| formula | case | functional | remark | result |
|---|---|---|---|---|
| SiCl4 on Si-terminated Mo3Si(110) with a preadsorbed N(CH3)2 density of 3.7 × 10¹⁴ cm⁻² | surface cell area 1.35 nm² | rev-vdW-DF2 | this method missed its lab check on clean surfaces; the search may have missed a lower arrangement of the layer | adsorption energy ΔE_ads (exothermic negative) -0.31 eV; adsorption energy penalty vs. the clean surface (positive = weaker binding) 0.13 eV |
| C2H4 on the chlorinated (-111) surface of monoclinic HfO2, carrying 2.3 terminal and 6.9 bridging Cl per nm² | adsorbed without dissociation, 0.76/nm² | r2SCAN+rVV10 | not checked against measurements | adsorbate binding energy E_b (more negative = stronger binding) -0.26 eV |
| Ti(N(CH3)2)2Cl2 adsorbed on Si-terminated C54-TiSi2(111) precovered with 8.8 Si per nm² | surface cell area 1.82 nm² | rev-vdW-DF2 | this method missed its lab check on clean surfaces; the search may have missed a lower arrangement of the layer | adsorption energy ΔE_ads (exothermic negative) -0.85 eV |
| InMe3 adsorbed on α-quartz SiO2(0001) with 9.7 F per nm² | adsorbed without dissociation, 0.70/nm² | RPBE-D3//r2SCAN+rVV10 | not checked against measurements | adsorbate binding energy E_b (more negative = stronger binding) -0.32 eV |
| (CH3)2NNH2 adsorbed on CH2CHCH2-precovered Mo(110) with 2.7 CH2CHCH2 per nm² | surface cell area 1.12 nm² | RPBE//rev-vdW-DF2 | the same calculation in rev-vdW-DF2 missed its lab check on clean surfaces | adsorption energy ΔE_ads (exothermic negative) 0.04 eV; adsorption energy penalty vs. the clean surface (positive = weaker binding) 0.65 eV |
| MgCp2 adsorbed on GaN(0001), with OH on three in four of the top Ga atoms and H2O on the rest | adsorbed without dissociation, 0.95/nm² | r2SCAN+rVV10 | not checked against measurements; partly dissociated, with a bond stretched by over 18%; the gap nearly closes, so it's sensitive to the cell and method; the slab has an unscreened polarization field; the surface is metastable, as it has a lower form; a bond of the surface opens | adsorbate binding energy E_b (more negative = stronger binding) -0.95 eV |
| TiCpCl3 adsorbed on Al-terminated Al3Ti(110) precovered with 17.1 Al per nm² | surface cell area 1.4 nm² | rev-vdW-DF2 | this method missed its lab check on clean surfaces | adsorption energy ΔE_ads (exothermic negative) -0.77 eV; adsorption energy penalty vs. the clean surface (positive = weaker binding) 0.16 eV |
| SiH3N(CH3)2 adsorbed on Si-terminated CoSi2(111) precovered with 0.7 iPr-dad per nm² | 1.49 nm² cell, iPr-dad: 1,4-diisopropyl-1,4-diazabutadiene | r2SCAN+rVV10//rev-vdW-DF2 | the same calculation in rev-vdW-DF2 missed its lab check on clean surfaces; it may split as it lands | adsorption energy ΔE_ads (exothermic negative) -1.05 eV |
| atomic F adsorbed on Ru(0001) precovered with 11.8 F per nm² | 1.02 nm² cell | optB88-vdW//rev-vdW-DF2 | the same calculation in rev-vdW-DF2 missed its lab check on clean surfaces | adsorption energy ΔE_ads (exothermic negative) -3.30 eV; adsorption energy penalty vs. the clean surface (positive = weaker binding) 0.95 eV |
| NH2 adsorbed on β-Si3N4(0001) with 6.0 Cl and 6.0 NH per nm² | coverage 0.67 per nm², intact | r2SCAN+rVV10 | not checked against measurements; at best metastable, as a reacted form is lower in r2SCAN+rVV10 | adsorbate binding energy E_b (more negative = stronger binding) -0.17 eV |
| Ru(EtCp)2 adsorbed on Al/Ru-terminated RuAl(110) | - | r2SCAN+rVV10//rev-vdW-DF2 | the same calculation in rev-vdW-DF2 missed its lab check; the slab's lower magnetic state isn't used | adsorption energy ΔE_ads (exothermic negative) -1.50 eV; formation energy referenced to solid Ru and gas-phase CH4 and H2 14.34 eV |
| Ni(CO)4* on Al/Ni-terminated NiAl(110) | - | optB88-vdW//rev-vdW-DF2 | the same calculation in rev-vdW-DF2 missed its lab check | adsorption energy ΔE_ads (exothermic negative) -1.66 eV; formation energy relative to Ni(s), CH4(g), H2O(g) and H2(g) 6.11 eV |
| adsorbed BH3 on Ir(111) with preadsorbed Cl at 7.8 atoms/nm² | surface cell area 1.03 nm² | r2SCAN+rVV10//rev-vdW-DF2 | the same calculation in rev-vdW-DF2 missed its lab check on clean surfaces; the layer rearranges into a higher form than its reference, and a lower one may exist; the search may have missed a lower arrangement of the layer | adsorption energy ΔE_ads (exothermic negative) -2.07 eV; adsorption energy penalty vs. the clean surface (positive = weaker binding) 1.15 eV |
| Rh(C2H4)2(acetylacetonato) complex on Rh(211) pre-dosed with 7.3 CO per nm² | 1.78 nm² cell, acac: acetylacetonate | RPBE//rev-vdW-DF2 | the same calculation in rev-vdW-DF2 missed its lab check on clean surfaces | adsorption energy ΔE_ads (exothermic negative) 1.14 eV |
| acetic acid adsorbed on AlN(10-10), with one NH2 on each top Al and one H on each top N | adsorbed without dissociation, 1.08/nm² | ωB97M-V//r2SCAN+rVV10 | not checked against measurements; at best metastable, as a reacted form is lower in r2SCAN+rVV10 | adsorbate binding energy E_b (more negative = stronger binding) -0.60 eV |
| TiBr4 on the Al-terminated (110) surface of γ-TiAl bearing 7.3 Br atoms per nm² | surface cell area 1.37 nm² | optB88-vdW//rev-vdW-DF2 | the same calculation in rev-vdW-DF2 missed its lab check on clean surfaces; the surface itself rearranges; an adsorbed state may be short-lived; the layer has a lower arrangement that the search missed; may include a further rebuilding of the surface | adsorption energy ΔE_ads (exothermic negative) -0.73 eV |
| Al(C2H5)3 adsorbed on Al-terminated θ-CuAl2(001) precovered with 2.2 Me-amd per nm² | 1.83 nm² cell, Me-amd: N,N'-dimethylacetamidinate | RPBE//rev-vdW-DF2 | the same calculation in rev-vdW-DF2 missed its lab check on clean surfaces; the surface itself rearranges; the layer has a lower arrangement that the search missed | adsorption energy ΔE_ads (exothermic negative) 1.18 eV |
| ZrBr4/D0_23-ZrAl3(110) (Al-terminated) | - | rev-vdW-DF2 | this method missed its lab check | adsorption energy ΔE_ads (exothermic negative) -2.52 eV; formation energy referenced to solid Zr and gas-phase HBr and H2 -8.07 eV |
| SiHCl3/NbSi2(10-12) (Si-terminated, Si precoverage 13.7 nm⁻²) | surface cell area 1.53 nm² | optB88-vdW//rev-vdW-DF2 | the same calculation in rev-vdW-DF2 missed its lab check on clean surfaces; the layer has a lower arrangement that the search missed | adsorption energy ΔE_ads (exothermic negative) -0.60 eV |
| Si(OEt)4 adsorbed on Si(111), with one Cl on each top Si atom | adsorbed without dissociation, 0.87/nm² | rev-vdW-DF2//r2SCAN+rVV10 | not checked against measurements | adsorbate binding energy E_b (more negative = stronger binding) -0.59 eV |
| AlEt3 adsorbed on bare In0.5Ga0.5As(110) | coverage 0.69 per nm², intact | ωB97M-V//r2SCAN+rVV10 | the same calculation in r2SCAN+rVV10 missed its lab check; the alloy is an ordered stand-in; counts from the monomer, though the vapour can be largely dimers | adsorbate binding energy E_b (more negative = stronger binding) -1.62 eV |
| atomic Br adsorbed on Si-terminated TaSi2(10-12) precovered with 7.9 Br per nm² | 1.53 nm² cell | rev-vdW-DF2 | this method missed its lab check on clean surfaces; the surface itself rearranges; the layer rearranges into a higher form than its reference, and a lower one may exist; an adsorbed state may be short-lived; the layer has a lower arrangement that the search missed; may include a further rebuilding of the surface | adsorption energy ΔE_ads (exothermic negative) -1.67 eV; adsorption energy penalty vs. the clean surface (positive = weaker binding) 1.49 eV |
| SiMe3(NMe2) adsorbed on fluorinated monoclinic ZrO2(001), with 7.5 bridging F per nm² | adsorbed without dissociation, 0.93/nm² | HSE06-D3//r2SCAN+rVV10 | not checked against measurements | adsorbate binding energy E_b (more negative = stronger binding) -1.31 eV |